Calculated properties

When an H atom (of a hydroxyl; nearest O at 1.019 and 1.57 Å; its O has Ga at 1.96 Å (which has 5 O), Ga at 1.98 Å (3 O), In at 2.42 Å (5 O)) at interstitial H (charge -1; as a hydroxyl; nearest metals Ga at 2.3 Å, In at 2.5 Å, Ga at 2.5 Å, In at 2.6 Å and In at 2.9 Å) in amorphous In-Ga-Zn-O (In:Ga:Zn = 3:2:1) is calculated with LAK on r2SCAN geometries (remark: such values missed their lab check, which had only other elements; a learned potential made the glass; metals trap two of the electrons, and in HSE06 such forms are almost never as stable as charge +1; includes a lasting rearrangement of the glass), the ²H C_Q is 0.143 MHz and the EFG tensor asymmetry is 0.11.
When SiH3Cl adsorbed on a silicon-terminated TaSi2(10-12) slab precovered with 15.7 fluorine atoms per nm² (surface cell area 1.53 nm²) is calculated with r2SCAN+rVV10//rev-vdW-DF2 (remark: the same calculation in rev-vdW-DF2 missed its lab check on clean surfaces; the surface itself rearranges; the layer rearranges into a lower form than its reference; an adsorbed state may be short-lived; it may split as it lands; the layer has a lower arrangement that the search missed; the search may have missed a lower arrangement of the layer; may include a further rebuilding of the surface), the binding energy to the surface (negative if bound) is -0.40 eV.
When CH3O on Cl-precovered Mo(110) (8.9 Cl/nm²) (surface cell area 1.12 nm²) is calculated with rev-vdW-DF2 (remark: the layer rearranges into a higher form than its reference, and a lower one may exist), the total net Bader charge summed over the adsorbate atoms is -0.55 e, the adsorption-induced work function change is -0.40 eV and the highest harmonic wavenumber of the adsorbate is 3046 cm^-1.
When the etch step (*N)2SiF2 + Cl(g) → (*N)SiClF2 + *N• (Cl• breaking the Si-N back bond, from the Si side; once the site has reacted with 1 HF; the site also has a dative bond to *NH2) on β-Si3N4(0001) surface terminated with 6.0 F and 6.0 NH per nm² (1.50 nm² surface cell) is calculated with rev-vdW-DF2//r2SCAN+rVV10 (remark: r2SCAN+rVV10 missed its lab check on barriers; any barrier to the etchant's arrival is left out; other bonds change too; semilocal DFT tends to lower or remove radicals' barriers; the saddle covers only a later part of the step; the saddle covers only part of the step; the saddle may be that of another motion), the barrier height for the reverse reaction is 0.57 eV.
When hafnium-doped rocksalt ZnO, dopant site fraction 4.17%, compensating cation-vacancy site fraction 4.17% (fully relaxed, single Zn44Hf2O48 SQS) is calculated with HSE06 on r2SCAN+rVV10 geometries (remark: this method missed its lab check), the calculated band gap (counting any defect levels) is 2.8 eV.
When Nb on Hf's site next to a vacancy of O in monoclinic HfO2 in P21/c (charge +2, spin 1/2, on the O site with 3 Hf at a mean 2.08 Å, about C1 symmetry, nucleus: Hf with 6 O at 2.02 to 2.21 Å, 3.47 Å from the atom with the most spin) is calculated with DD-PBE0 on HSE06 geometries (remark: hardly checked against measurements for such a metal; the isotropic part lacks core polarization), the isotropic hyperfine coupling constant of ¹⁷⁷Hf is 14.6 MHz and the dipolar ¹⁷⁷Hf hyperfine coupling constant T (A∥ = a_iso + 2T) is 5.45 MHz.
We ran r2SCAN+rVV10 on the reaction In-O + CH3OH → In-OCH3 + H-O of one molecule with one In-O bond in glassy In2O3 (single 2.23 Å bond chosen for low ETS, 5 O around the attacked In and 4 In around the leaving O, whose other bonds make 95°, 109° and 111° with this one) (remark: a learned potential made the glass; other bonds change too; the molecule falls apart with no barrier; includes a lasting rearrangement of the glass) and found that its reaction-energy zero-point correction ΔZPE (free gas and pristine glass as reference) is 0.12 eV.
We ran ωB97X-D3(BJ) on gaseous Cu(acac)(py)⁺ (doublet, cation of: (acetylacetonato)(pyridine)copper) and found that its minimum Cu–O distance between central atom and ligand is 1.809 Å, its longest centre–ligand distance r_max(Cu–O) is 1.876 Å, its copper–nitrogen distance is 1.937 Å, its minimum N-Cu-O angle is 101 °, its largest N–Cu–O bond angle is 160 ° and its oxygen–copper–oxygen angle is 99 °.
We ran HSE06 on r2SCAN geometries on an O atom (bonded to 3 In and 1 Zn; 3.25 Å from the defect) at interstitial H (charge -1; as H on metal; nearest metals Zn at 1.7 Å, In at 2.2 Å, In at 2.4 Å, Zn at 3.1 Å and In at 3.1 Å) in amorphous oxide of In and Zn in the atomic ratio 5:1 (remark: such values missed their lab check; a learned potential made the glass; usually not the lowest form at this charge; includes a lasting rearrangement of the glass) and found that its ¹⁷O C_Q is -1.23 MHz.
When the Σ3 (112)[1-10] symmetric tilt CSL boundary in CsCl-type IrAl with Al substituted by Zn (substitutional at the most compressed Al site, one solute per 0.88 nm²) is calculated with r2SCAN meta-GGA (remark: not checked against measurements), the E_seg vs. substitutional solute in bulk IrAl (E_seg < 0: segregation favored) is 0.22 eV.
We ran HSE06//r2SCAN+rVV10 on the reaction OH(surface) + HCl(g) → Cl(surface) + H2O(g) on α-quartz SiO2(10-10) with 7.6 vicinal silanols per nm², after replacing 7.6 OH per nm² by Cl (1.31 nm² surface cell) (remark: not checked against measurements) and found that its mean energy of reaction for building up this coverage from zero is 0.48 eV and its average reaction energy from 5.4 per nm² to this coverage is 0.46 eV.
When decohesion between adjacent (0001) planes in MoTe2 in #194 (2H stacking, split between two tellurium planes initially separated by 3.52 Å) is calculated with r2SCAN+rVV10, the normal traction Tn at rigid opening δ = 1.05 Å is 1.50 GPa, the normal traction Tn at rigid opening δ = 1.4 Å is 1.27 GPa, the normal traction Tn at rigid opening δ = 1.9 Å is 0.89 GPa, the normal traction Tn at rigid opening δ = 2.6 Å is 0.54 GPa and the normal traction Tn at rigid opening δ = 3.6 Å is 0.29 GPa.
When a regular O atom near the interface of SiO2 on Si0.75Ge0.25(001) strained to Si (0.2 Å into the Si0.75Ge0.25 from interface 2, total charge +1, reaction: H in a bond of the channel → H on the interface's O) is calculated with HSE06 hybrid DFT (remark: one path at one site in one model; not checked against measurements), the reaction energy (negative = exothermic) is -0.06 eV.
We ran harmonic transition-state theory on r2SCAN+rVV10//rev-vdW-DF2 on decomposition of adsorbed CH2CH(CH)O to adsorbed CH2CHO and adsorbed CH on the Pt(111) surface (remark: the same calculation in rev-vdW-DF2 missed its lab check on barriers) and found that its log₁₀ of the forward rate constant kf (s⁻¹) at 200 °C is 8.3, its log₁₀ of the forward rate constant kf (s⁻¹) at 300 °C is 9.3, its log₁₀ of the forward rate constant kf (s⁻¹) at 400 °C is 9.9 and its 300 °C reverse rate constant per site at unit coverages, log10(k/s⁻¹) is -4.1.
When the band of the Si-Cl stretch of Cl bonded to Si (one mode per cell) at the reacting site before the step Cl* + H* → HCl(g) (at two bonded surface atoms (Si-Cl and Ge-H)) on otherwise H-saturated Si(110) surface (cell area 1.3 nm²) is calculated with DFT (PBEsol), the harmonic normal-mode frequency is 499 cm^-1.
When BCl3 adsorbed on a chlorinated α-Al2O3(0001) surface with 5.1 Cl per nm² in terminal sites and 5.1 OH per nm² in bridging sites (adsorbed without dissociation, 0.73/nm²) is calculated with r2SCAN+rVV10, the E_def(surface) is 0.00 eV, the distortion energy of the adsorbate, E_dist,ads is 0.00 eV, the interaction energy (E_int) of the distorted fragments, adsorbate and surface is -0.22 eV, the adsorption energy contribution from nonlocal vdW correlation is -0.16 eV, the change in vibrational zero-point energy (ZPE) due to adsorption is 0.01 eV and the highest harmonic vibrational frequency of the adsorbate is 948 cm^-1.
When CH3(ads) on Ru(0001) at a preadsorbed dmpd coverage of 1.3 nm⁻² (1.59 nm² cell, dmpd: 2,4-dimethylpentadienyl) is calculated with RPBE//rev-vdW-DF2 (remark: the same calculation in rev-vdW-DF2 missed its lab check on clean surfaces), the binding energy to the surface (negative if bound) is -1.60 eV.
We ran r2SCAN on HSE06 geometries on a substitutional technetium impurity at the aluminum site (TcAl) in w-AlN (charge -1, spin 5/2, about C3v symmetry, nucleus: N with 3 Al at 1.83 to 1.84 Å and 1 Tc at 2.15 Å, 2.15 Å from the atom with the most spin, mean of 3 alike) and found that its ¹⁴N nuclear quadrupole coupling constant is 0.33 MHz and its spin-up minus spin-down electron count in the atom's Voronoi cell is 0.194 electrons.
We ran ωB97M-V//r2SCAN+rVV10 on the etch step *Zn + *SH + HCl(g) + H2O(g) → *Zn-Cl + H2O(g) + H2S(g) (HCl turning SH into H2S, with H2O as the proton's relay) on zinc-blende ZnS(110) with H2S at 1:1 to the top-layer Zn, one third of it dissociated into SH and H (1.22 nm² surface cell) (remark: not checked against measurements; the reference surface relaxed to a lower form) and found that its total binding energy of the two co-adsorbed molecules before reaction (negative if bound) is -0.66 eV, its reaction energy at infinite separation of both reactants and products is -0.42 eV, its ΔE_rxn (separated reactants → separated products, most favourable site found) is -0.43 eV and its E(adsorbed products) − E(separated reactants) is -0.29 eV.
We ran DFT (PBEsol) on the band of the antisymmetric Si-C stretch of CH3 bonded to Si (mixed with the rock of CH3 bonded to Si; 2 modes per cell) at the reacting site before the step Cl* + SiMe3* → SiMe3Cl (earlier: SiMe3Cl dissociates at its bond to Cl) on bare Ir(111) surface (cell area 1.0 nm²) (remark: not checked against measurements) and found that its per-cell infrared absorption intensity for light polarized normal to the surface is 0.0 km/mol.
We ran ωB97X-D3(BJ) on the transition structure for gas-phase silyl-group transfer between Co(CH2CHCH2)(CO)3 and SiHCl3 to form Co(SiCl3)(CO)3 and CH3CHCH2 (reaction path with 2S+1 = 1) and found that its Co···C separation in the bond undergoing cleavage is 2.11 Å, its Mayer bond order for the Co-C bond being cleaved is 0.80, its H···Si separation in the bond undergoing cleavage is 2.50 Å, its Mayer bond order for the H-Si bond being cleaved is 0.05, its Co-Si distance (forming bond) is 2.22 Å and its Mayer bond index for the forming Co-Si bond is 0.87.
We ran LAK with a full core hole on r2SCAN geometries on an O atom (neighbours Ga at 1.84 Å (which has 4 O), Zn at 2.05 Å (4 O), Zn at 2.14 Å (4 O), Zn at 2.21 Å (5 O)) in low-density non-crystalline InGaZnO4 (mass density 5.53 g/cm³) (pristine structure from quench run 5, 1 eV line broadening, absolute energy scale set by the measured peak of ZnO) (remark: not checked against measurements; a learned potential made the glass) and found that its O K-edge absorption cross section at the 1st of 3 peaks is 0.86 Mb, its peak absorption cross section at the oxygen K edge (2nd peak out of 3) is 0.83 Mb and its oxygen K-edge X-ray absorption cross section at peak 3 of 3 is 0.34 Mb.
We ran r2SCAN meta-GGA on B on Si's site at the Si core of the Lomer edge dislocation in SiC in F-43m (Burgers vector 1/2⟨110⟩, line along ⟨110⟩, glide plane (001), core structure: 5/7 ring, one defect per 12.3 Å of line) (remark: this method missed its lab check in Si; the crystal between the cell's cores is strongly sheared) and found that its binding energy to the dislocation (positive = attractive) for a mid-gap Fermi level, charge state +1 at the core and -1 in the bulk is 1.03 eV, its defect–dislocation interaction energy at defect charge q = +1, with attraction counted as positive is 2.62 eV, its defect–dislocation interaction energy at defect charge q = 0, with attraction counted as positive is 1.82 eV and its defect–dislocation interaction energy at defect charge q = -1, with attraction counted as positive is 1.08 eV.
When CdS in #216 ([110] tensile deformation with full transverse and shear relaxation) is calculated with r2SCAN meta-GGA (remark: not checked against measurements), the engineering strain at the peak of the tensile stress–strain curve is 17.5 %.
When layered hexagonal GaN alloyed with Zn and Zr (16.7% and 16.7% of the cation sublattice, respectively), flat layers imposed (epitaxially strained to the (0001) plane of the wurtzite phase at -2% biaxial strain, single Ga32Zn8Zr8N48 SQS) is calculated with r2SCAN+rVV10, the effective coordination number of gallium is 3.1, the average length of bonds to Ga is 1.840 Å, the effective coordination number of zinc is 3.0, the average length of bonds to Zn is 1.890 Å, the effective coordination number of zirconium is 3.9 and the average length of bonds to Zr is 2.036 Å.
We ran HSE06-D3(BJ)//r2SCAN+rVV10 on the reaction Sc* + 3 F* + 2 Si(CH3)3(OCH3)(g) → Sc vacancy + ScF(OCH3)2(g) + 2 SiF(CH3)3(g) at a top Sc atom (originally bonded to 6 F) on ScF3(100) (6-fold coordinated site) (1.62 nm² surface cell) (remark: r2SCAN+rVV10 missed its lab check on which materials etch; includes a rearrangement of the surface; the vacancy's form may be peculiar to r2SCAN+rVV10) and found that its overall energy of reaction per atom etched is 5.02 eV.
When the gas-phase protolysis SiCl(CH3)3 + CH3CH2OH → Si(CH3)3(OCH2CH3) + HCl is calculated with CCSD(T)//ωB97X-D3(BJ), the enthalpy of reaction at 298 K is 1.1 kJ mol⁻¹.
When a Zn atom (bonded to 4 O at 1.89 to 2.11 Å) in amorphous oxide of Ga and Zn in the atomic ratio 1:5 (defect-free quenched configuration #6) is calculated with r2SCAN meta-GGA (remark: such values missed their lab check; a learned potential made the glass), the ⁶⁷Zn quadrupole coupling constant (C_Q) is 41.9 MHz and the EFG tensor asymmetry is 0.59.
When a suspended (100)-oriented film, 1.28 nm in thickness, of NiSi in #62 (20-atomic-layer slab, Si-terminated on both sides, unrelaxed spacing of 0.87 Å to the subsurface Ni layer, ordered N adlayer (5.4 atoms/nm²) on the top surface, T = 300 K, transport along [010], projected onto atomic spheres) is calculated with r2SCAN meta-GGA (remark: partly reconstructed from the ideal cut; magnetic here, unlike the bulk, perhaps spuriously; functionals differ widely on its moments), the G_layer/G_total (ballistic, layer 12 from the top, Si) is 1.4 %, the G_layer/G_total (ballistic, layer 13 from the top, Si) is 1.4 %, the G_layer/G_total (ballistic, layer 14 from the top, Ni) is 6.8 %, the G_layer/G_total (ballistic, layer 15 from the top, Ni) is 5.6 %, the G_layer/G_total (ballistic, layer 16 from the top, Si) is 1.9 % and the G_layer/G_total (ballistic, layer 17 from the top, Si) is 1.6 %.
We ran HSE06 hybrid DFT on a substitutional iron impurity at the gallium site complexed with a substitutional beryllium impurity at the gallium site (FeGa–BeGa) in monoclinic Ga2O3 (energetically preferred configuration in each charge state) (remark: the supercell may bias an open shell's anisotropy; not checked against measurements) and found that its lowest principal elastic dipole moment at charge 0 (positive sign: defect expands the lattice) is -13.1 eV, its middle principal value of the elastic dipole tensor Pij at q = 0 (positive = expands the crystal) is -7.3 eV and its largest eigenvalue of the defect force-dipole tensor at charge 0 (positive when the defect expands the lattice) is -0.5 eV.
When the gas-phase abstraction Cu(P(CH3)3)(acac) + Cl → Cu(CH3C(O)CHC(CH2)O)(P(CH3)3) + HCl (acac: acetylacetonate) is calculated with ωB97M-V//ωB97X-D3(BJ), the Eckart tunneling correction factor for the highest transition state at 100 °C is 1, the Eckart tunneling correction factor for the highest transition state at 200 °C is 1, the Eckart tunneling correction factor for the highest transition state at 300 °C is 1 and the Eckart tunneling correction factor for the highest transition state at 400 °C is 1.
We ran r2SCAN+rVV10 on one Pt atom on free-standing pristine monolayer 1H-WSe2, at 2% biaxial tension (where it lands, in a periodic sheet of 81 atoms) and found that its highest occupied eigenvalue aligned to the electrostatic vacuum potential on the atom's side is -5.31 eV and its E_LUMO − E_vac (atom side) is -3.91 eV.